Compound & Symmetry & System & Theory & Result \\
\hline
Cs₃CuSiTe₄ & P2₁2₁2₁ & - & HSE06 hybrid DFT & calculated E_gap 2.18 eV \\
YAl(BO3)2 & R-3 & temperature: 300, grain: 20 & r2SCAN meta-GGA & κph ∥ c (300 K, BTE, r2SCAN) 9.88 W m⁻¹ K⁻¹ \\